Calculated properties

[r²SCAN+rVV10] a single Al adatom on Ir(111) under 3% of biaxial tension (remark: the program warned about an electronic state): d_min(adatom–Ir) at the saddle point of the lowest-energy hopping path = 2.36 Å, z_TS − z_top(clean) for the lowest-barrier hop = 1.79 Å, Bader charge at the saddle point of the lowest-barrier hop = 1.41 e, abs(m_s) of the adatom from Hirshfeld partitioning, saddle point of the lowest-barrier hop = 0.00 Bohr magnetons